WPt2Al4 (R-3m) was studied in MACE-MPA-0 (machine-learned potential), where its bulk modulus K equals 185 GPa.